First-principles data

r2SCAN+rVV10 run on (-111) face of monoclinic-phase HfO2 hydroxylated to 2.3 terminal and 2.3 bridging OH nm⁻² with 2.3 coadsorbed H2O nm⁻², Sn atom (in C8H25N4Sn; bonded to 4 N, and to 2 O of the surface) of reacted Sn(NMe2)4 (turned into C8H25N4Sn (with H from the slab, on Hf and O)), surface concentration Γ = 0.76 nm⁻² (remark: other products may be lower) finished: smallest bonded Sn–N distance = 2.07 Å, distance from Sn to its farthest bonded N neighbor = 2.47 Å, closest Sn–O contact distance to the surface = 2.11 Å, longest adsorbate–surface Sn–O bond = 2.19 Å, height h above the top non-H atom of the adsorbate-free slab = 1.3 Å